Calculated properties

crystal; symmetry; case; functional; remark; result
polar Pca2₁ phase of HfO2 with 12.5 cat.% Sc and 6.25 cat.% W; -; cell and ions relaxed to zero stress, single Hf26Sc4W2O64 SQS cell; DFT (LDA); -; "mean strain-clamped static permittivity, electronic plus ionic 22.6; clamped static relative permittivity along a (long axis) 19.9; b-axis static k value at fixed strain 25.2; ε_cc(0) at fixed strain, c being the polar axis 22.8"
α-quartz SiO2; P3221; P on Si's site next to S on O's site, charge 0, spin 1/2, about C1 symmetry, nucleus: Si with 4 O at 1.61 to 1.63 Å, 3.09 Å from the atom with the most spin; hybrid DFT (HSE06); "this charge is never the stable one; the isotropic part lacks core polarization"; "²⁹Si isotropic hyperfine coupling constant -16.8 MHz; anisotropic HF interaction constant b for ²⁹Si (defined by A∥ = a + 2b) -1.02 MHz"
clean rhodium (111) surface; -; ordered monolayer of the phosphonic acid C12H11O3P (R-PO(OH)2 → RPO3H* + ½ H2, R = biphenyl-4-yl), molecular coverage 3.22 nm⁻², 1 per periodic cell; rev-vdW-DF2; this kind of calculation missed its lab check; monolayer thickness (top atom of the uncoated surface to top atom of the molecules, excluding H) 9.8 Å
reaction Ni(iPr-dad)2* → Ni(iPr-dad)* + iPr-dad* on Ni/Si-terminated NiSi(111) precovered with 3.9 CH3 per nm²; -; 1.54 nm² cell, iPr-dad: 1,4-diisopropyl-1,4-diazabutadiene; RPBE//rev-vdW-DF2; "the clean surface's value is doubtful; DFT didn't follow the whole path; it binds differently on the clean surface"; coverage-induced shift of the transition-state energy from its clean-surface value, both relative to the gas phase 2.26 eV
unsupported GaN(100) film (NaCl structure, Fm-3m, 8 cation layers); -; 2×2 slab, coverage of 3 H2O per 36 Å² on each face; r2SCAN+rVV10; "not checked against measurements; it may have no barrier to the lower form; sensitive to the arrangement of H; only metastable"; "absolute difference in E_vac between the top and bottom surfaces 0.01 eV; ionisation energy change ΔIE from the bare film (bulk band-edge reference, two-face average) -0.07 eV"
Si on Ni's site in amorphous Ni50Ta50; -; mean over sites; PBEsol on r2SCAN geometries; "not checked against measurements; a learned potential made the glass; only 2 sites gave a value"; energy of substitution with Si and Ni chemical potentials taken from the bulk elements -0.87 eV
gallium zinc oxide (amorphous, 1 Ga per 5 Zn); -; "H atom (of a hydroxyl; nearest O at 1.002 and 1.68 Å; its O has Zn at 2.01 Å (which has 4 O), Zn at 2.05 Å (4 O), Zn at 2.16 Å (4 O)) at interstitial H (charge +1; as a hydroxyl; nearest metals Zn at 2.3 Å, Zn at 2.3 Å, Zn at 2.4 Å, Zn at 2.6 Å and Zn at 2.9 Å)"; HSE06 on r2SCAN geometries; "such values missed their lab check, which had only other elements; a learned potential made the glass"; "C_Q (e²qQ/h) of ²H 0.187 MHz; EFG tensor asymmetry 0.01"
reaction Hf(CH3)2Cp2(g) + 1/2 Si2Cl6(g) + 11/2 H2(g) → HfSi(s) + 6 C2H4(g) + 3 HCl(g); -; -; optB88-vdW//rev-vdW-DF2; this method missed its lab check, putting depositions too far uphill; "electronic contribution to the reaction energy 3.94 eV; Gibbs reaction energy at 200 °C, all gases at 1 bar each 2.30 eV; Gibbs reaction energy at 300 °C, all gases at 1 bar each 1.86 eV; Gibbs reaction energy at 400 °C, all gases at 1 bar each 1.44 eV"
2-atom antimony nucleus on the surface of monolayer MoSe2; -; lowest-energy structure found, unreacted with the surface; r2SCAN+rVV10; this method missed its lab check; "cluster binding energy per atom vs. separated adatoms on the surface (positive = bound) 1.33 eV; adatom detachment energy (one atom, final state an isolated adatom) 2.65 eV; average binding energy per atom of the supported cluster, free-atom reference (positive = bound) 1.59 eV"
gaseous Si(NEt2)(OMe)2; -; name: (diethylamido)dimethoxosilicon; binary-encounter-Bethe (BEB) theory on Hartree-Fock orbitals with an ωB97M-V threshold; this method missed its lab check; maximum total EI cross section 23.8 Å²
InN:Se (P6_3mc, N_Se = 8.9×10²⁰ cm⁻³, substitutional on 2.78% of the N sublattice); -; periodically repeated neutral dopants, lattice constants fixed at the undoped r2SCAN values, no SOC; LAK on r2SCAN geometries; not checked against measurements; "rigid-band Fermi level above the CBM of the pristine host at the same electron density 1.516 eV; rigid-band density of states at the Fermi level of the undoped host at the same electron concentration 1.6e+21 per eV per cm³"
gaseous GeH3(OMe); -; name: methoxygermane; G0W0@ωB97X-D3(BJ)//ωB97X-D3(BJ); -; "ionisation energy of occupied level 1, counted from the highest, degenerate levels grouped 10.5 eV; ionisation energy of occupied level 2, counted from the highest, degenerate levels grouped 11.4 eV; ionisation energy of occupied level 3, counted from the highest, degenerate levels grouped 12.7 eV; ionisation energy of occupied level 4, counted from the highest, degenerate levels grouped 15.0 eV; ionisation energy of occupied level 5, counted from the highest, degenerate levels grouped 15.6 eV; ionisation energy of occupied level 6, counted from the highest, degenerate levels grouped 18.9 eV"
zinc-blende Si0.5Ge0.5; -; Re(Si), an ordered alloy, charge 0, spin 1/2, about D2d symmetry, nucleus: Si with 4 Ge at 2.40 to 2.41 Å, 3.94 Å from the atom with the most spin, mean of 4 alike; hybrid DFT (HSE06); the isotropic part lacks core polarization; "²⁹Si isotropic hyperfine coupling constant 6.54 MHz; anisotropic HF interaction constant b for ²⁹Si (defined by A∥ = a + 2b) 0.43 MHz"
monoclinic ZrO2; -; Nb(Zr)-Cl(O) complex, charge +1, spin 1/2, on the O site with 3 Zr at a mean 2.09 Å, about C1 symmetry, nucleus: O with 1 Nb at 2.03 Å and 3 Zr at 2.16 to 2.29 Å, 2.03 Å from the atom with the most spin; PBEsol on HSE06 geometries; -; "a_iso(¹⁷O) 0.41 MHz; anisotropic ¹⁷O hyperfine coupling constant b (A∥ = a + 2b) -8.19 MHz; ¹⁷O quadrupole coupling constant -0.99 MHz; atomic spin population (Voronoi partitioning) 0.063 electrons"
bare Mo(110) surface; -; "surface Mo atom (bonded to 10 Mo, and to N of the adsorbate; 0.2 Å above the adsorbate-free surface's top heavy atom) beside intact adsorbed HfCp(NMe2)3, adsorbate coverage of 0.89 per nm²"; r2SCAN on r2SCAN+rVV10 geometries; partly dissociated, with a bond stretched by over 18%; "initial-state Bader charge of Mo (no core hole) 0.21 e; Bader charge of Mo with the core hole (hole charge included) -0.25 e"
hexagonal ZnO (P63mc) with Ti substituting for 6.25% of the Zn atoms (2.6×10²¹ cm⁻³); -; neutral dopants in periodic images, cell of undoped host at r2SCAN, C_s, no SOC; TASK on r2SCAN geometries; "not checked against measurements; another form is close in energy, and other methods may prefer it"; "change in energy with doping of the lowest level split from the top of the valence band, for majority spin -0.609 eV; spectral weight of the lowest component of the split valence band maximum in the majority-spin channel 8 %; doping-induced valence-band-edge shift ΔE_v for the second-lowest split component (majority spin) -0.016 eV; spectral weight of the next-to-lowest majority-spin level formed by the splitting of the top of the valence band 73 %"
Cl adsorbed on clean Ir(100), coverage 3.4 nm⁻²; -; reaction HCl(g) → Cl(surface) + 1/2 H2(g), 1.18 nm² slab cell; rev-vdW-DF2//r2SCAN+rVV10; r2SCAN+rVV10 missed its lab check; average reaction energy from zero to this coverage -1.21 eV
PtAl2; Fm-3m; Sn diffusion via vacancies, substitutional on the Al site, paired with V_Al; PBEsol on r2SCAN geometries; not checked against measurements; solute–vacancy binding enthalpy at 0 K (positive when the pair is bound) 0.24 eV
Ag_Ir substitutional defect in amorphous Ir45Ta55; -; mean of the per-site values; PBEsol on r2SCAN geometries; "not checked against measurements; a learned potential made the glass; only 2 sites gave a value"; energy of substitution with Ag and Ir chemical potentials taken from the bulk elements 1.74 eV
aqueous conversion of [VO2(C2H4O2)2(H2O)2]⁺ (distorted octahedral, singlet, ligand bound by 2 carboxyl O, protonated at carboxyl O ×2) to [VO(C2H3O2)2(H2O)2]⁺ (pentagonal bipyramidal, singlet, ligand bound by 4 carboxyl O); -; "balanced by liquid water; ligand, in any protonation state: acetate"; LC-ωPBE-D3(BJ)/SMD//B3LYP-D4 with no outer waters; not checked against measurements; ΔG° at 25 °C 6.8 kJ mol⁻¹
HfO2/GaN(0001) interface; -; "Ga atom (bonded to 3 N at 2.05 to 2.08 Å and 1 Hf at 2.96 Å; 3.8 Å from the defect's centre; 0.6 Å into the GaN from the interface at the Ga face (0001) of GaN) at an O vacancy (charge 0; 2.5 Å into the amorphous HfO2 from the interface at the Ga face (0001) of GaN) in a stack"; HSE06 ΔSCF; "atoms' shifts narrowly missed their lab check; one small model of the interface; atoms move off their sites"; Ga 2p core-level shift relative to the mean binding energy inside defect-free GaN -1.07 eV
wz-AlN:Li,Si with 12.5% Li and 25% Si as percentages of all cation sites; -; σ = 0, Al30Si12Li6N48 SQS (one configuration), homogeneous P reversal, wurtzite → h-BN-like → inverted wurtzite; DFT (LDA); "the same calculation in r2SCAN+rVV10 missed its lab check; real films switch at far lower fields"; "intrinsic E_c from the steepest slope of the path (forward) 26.3 MV/cm; backward intrinsic coercive field (maximum-slope estimate from the switching path) 26.1 MV/cm"
ordered Hf0.5Zr0.5O2; P-1; K(i), atomically ordered alloy; hybrid DFT (HSE06); -; "shortest K–O separation, defect charge +1 2.23 Å; shortest K–O separation, defect charge 0 2.25 Å"
AlSb (F-43m) with Cd on 6.25% of the Al sites (1.1×10²¹ cm⁻³); -; periodic array of neutral dopants, at the undoped r2SCAN+rVV10 lattice, no spin-orbit coupling; LAK on r2SCAN geometries; the same calculation in HSE06 missed its lab check; "optical effective mass of holes m*_opt 0.457 mₑ; bare free-carrier plasmon energy 1.80 eV"